First-principles data

Task: estimate the r2SCAN result for tetragonal InMgO4Rh in P4_122, tetragonal.
Answer: average Bader volume of Mg 4.5 Å3, average Bader volume of In 14.6 Å3, average Bader volume of Rh 11.9 Å3 and average Bader volume of O 12.6 Å3

Task: estimate the r2SCAN result for orthorhombic Ag3Ca4In in Pmm2, orthorhombic.
Answer: average Bader volume of Ca 16.4 Å3, average Bader volume of Ag 37.9 Å3 and average Bader volume of In 42.0 Å3

Task: estimate the r2SCAN result for MgMnCr2Se6 in R3.
Answer: average Bader volume of Mg 5.9 Å3, average Bader volume of Mn 10.6 Å3, average Bader volume of Cr 10.9 Å3 and average Bader volume of Se 28.0 Å3

Q: What does r²SCAN+rVV10 give for GeNTe in Cm?
A: The average Bader volume of Ge is 29.9 Å3, the average Bader volume of N is 20.2 Å3 and the average Bader volume of Te is 37.4 Å3.

Task: estimate the r²SCAN+rVV10 result for C9H18ClN in P21.
Answer: average Bader volume of C 8.3 Å3, average Bader volume of H 6.2 Å3, average Bader volume of N 8.6 Å3 and average Bader volume of Cl 37.5 Å3

Q: What does r2SCAN give for Cs2Au2Cd3 in C2/m?
A: The average Bader volume of Cs is 40.1 Å3, the average Bader volume of Au is 31.0 Å3 and the average Bader volume of Cd is 28.4 Å3.

Q: What does r2SCAN give for rhombohedral AlFe8Hf2Nb in R3m, rhombohedral?
A: The average Bader volume of Hf is 13.8 Å3, the average Bader volume of Nb is 15.4 Å3, the average Bader volume of Fe is 13.8 Å3 and the average Bader volume of Al is 11.7 Å3.

Q: What does r2SCAN give for monoclinic Fe19P12Th5 in C2/m, monoclinic?
A: The average Bader volume of Th is 19.8 Å3, the average Bader volume of Fe is 11.4 Å3 and the average Bader volume of P is 16.8 Å3.

Task: estimate the r²SCAN+U+rVV10 result for tetragonal BrCa2FeO3 in P4/nmm, tetragonal.
Answer: average Bader volume of Ca 12.3 Å3, average Bader volume of Fe 7.7 Å3, average Bader volume of O 13.8 Å3 and average Bader volume of Br 34.0 Å3

Task: estimate the r2SCAN result for ScGe in Cmcm.
Answer: average Bader volume of Sc 12.0 Å3 and average Bader volume of Ge 26.1 Å3

Task: estimate the r²SCAN+rVV10 result for Tl3Bi3PuS8 in R-3m.
Answer: average Bader volume of Tl 30.4 Å3, average Bader volume of Bi 22.1 Å3, average Bader volume of Pu 18.9 Å3 and average Bader volume of S 29.5 Å3

Q: What does r²SCAN+rVV10 give for monoclinic Cl2I2Rb6Se in C2/m, monoclinic?
A: The average Bader volume of Rb is 30.5 Å3, the average Bader volume of Se is 55.1 Å3, the average Bader volume of I is 63.4 Å3 and the average Bader volume of Cl is 41.0 Å3.

Task: estimate the r2SCAN result for tetragonal P6Rh7Sr2 in P-42_1m, tetragonal.
Answer: average Bader volume of Sr 17.8 Å3, average Bader volume of Rh 17.1 Å3 and average Bader volume of P 16.4 Å3

Q: What does r2SCAN give for orthorhombic BaBiSn4 in Immm, orthorhombic?
A: The average Bader volume of Ba is 28.9 Å3, the average Bader volume of Sn is 32.5 Å3 and the average Bader volume of Bi is 32.8 Å3.

Task: estimate the r²SCAN+U result for tetragonal CeO6SrTi2 in I-42m, tetragonal.
Answer: average Bader volume of Sr 15.3 Å3, average Bader volume of Ce 17.3 Å3, average Bader volume of Ti 7.0 Å3 and average Bader volume of O 12.3 Å3

Task: estimate the r2SCAN result for triclinic F7HITl in P-1, triclinic.
Answer: average Bader volume of Tl 29.8 Å3, average Bader volume of H 0.9 Å3, average Bader volume of I 12.4 Å3 and average Bader volume of F 15.5 Å3